Computed values

clean (110) surface of tungsten, SiH3(NSi2H6) adsorbed on a full inhibitor layer of aniline (bound by aniline → C6H6N* + ½ H2; 2.7 per nm²), supercell area of 1.48 nm² | transition-state theory on rev-vdW-DF2//r²SCAN+rVV10 (remark: not checked against measurements; it binds more strongly between the inhibitors; with estimated vibrations) | Arrhenius activation energy of molecular desorption (250 °C) 0.49 eV | log10 of the rate constant of molecular desorption in s⁻¹ (150 °C) 10.2 | log10 of the rate constant of molecular desorption in s⁻¹ (250 °C) 11.3 | log10 of the rate constant of molecular desorption in s⁻¹ (350 °C) 12.1
amorphous SiO2 with 4.1 OH/nm², dicarbonyl(methylcyclopentadienyl)(nitrosyl)molybdenum adsorbed on a full inhibitor layer of acetic acid (bound by AcOH + OH* → C2H3O2* + H2O; 3.4 per nm²), less one molecule per cell,, supercell area of 1.45 nm² | transition-state theory on optB88-vdW//r²SCAN+rVV10 (remark: not checked against measurements; one patch of a glass that a learned potential made; the slab has a lower form; with estimated vibrations) | Arrhenius activation energy of molecular desorption (250 °C) 0.83 eV | log10 of the rate constant of molecular desorption in s⁻¹ (150 °C) 8.0 | log10 of the rate constant of molecular desorption in s⁻¹ (250 °C) 9.9 | log10 of the rate constant of molecular desorption in s⁻¹ (350 °C) 11.1
clean (100) surface of TiN, MoO2Cl2 adsorbed on a full inhibitor layer of iodoethane (bound by EtI → C2H5* + I*; 1.7 per nm²), less one molecule per cell,, supercell area of 1.78 nm² | transition-state theory on rev-vdW-DF2//r²SCAN+rVV10 (remark: not checked against measurements; its electronic state is in doubt; the inhibitors move aside, over an unknown barrier; with estimated vibrations) | Arrhenius activation energy of molecular desorption (400 °C) 3.80 eV | log10 of the rate constant of molecular desorption in s⁻¹ (250 °C) -17.5 | log10 of the rate constant of molecular desorption in s⁻¹ (400 °C) -9.3 | log10 of the rate constant of molecular desorption in s⁻¹ (550 °C) -4.1
bare Mo(110), Si(NCO)4 adsorbed on a full inhibitor layer of aniline (bound by aniline → C6H6N* + ½ H2; 2.6 per nm²), less one molecule per cell,, 1.54 nm² cell | transition-state theory on r²SCAN+rVV10 (remark: not checked against measurements; with estimated vibrations) | Arrhenius activation energy of molecular desorption (250 °C) 3.11 eV | log10 of the prefactor of molecular desorption in s⁻¹ (250 °C) 23.7 | log10 of the rate constant of molecular desorption in s⁻¹ (150 °C) -13.3 | log10 of the rate constant of molecular desorption in s⁻¹ (250 °C) -6.2 | log10 of the rate constant of molecular desorption in s⁻¹ (350 °C) -1.4